DFT results

1. ordered In$_{0.4}$Al$_{0.6}$As (space group #160): WC calculated band gap 0.57 eV
2. Bi$_{2}$PdPt$_{2}$ (space group #166), ε$_{biax}$ = +2% in the (0001) plane: HSE06 calculated band gap 0.00 eV
3. Ba2Ga4SeS3Te4 (space group Pm): HSE06 calculated band gap 2.09 eV
4. Ba$_{2}$H$_{4}$Pd (space group #139), at the lattice parameters of Ca$_{2}$PdH$_{4}$: LDA calculated band gap 0.64 eV
5. ordered H$_{2}$Mg$_{0.5}$Cd$_{0.5}$O$_{2}$ (space group #1): DD-r2SCANH calculated band gap 6.40 eV
6. ordered Si$_{0.5}$Ge$_{0.5}$O$_{2}$ (space group #82): HISS calculated band gap 7.92 eV
7. AsBrCl$_{5}$MgRb (space group #1): GW (G0W0 from r2SCAN) calculated band gap 5.55 eV
8. Zn3AsClI2 (space group Pm): GLLB-SC calculated band gap 2.05 eV